Within rSCAN, the orthorhombic barium monosilicide(001) surface [Cmcm] (film 22.5 angstroms in thickness) (remark: doubtful: it includes the strain energy of another functional's geometry) is found to have a specific surface energy of 0.5 J/m².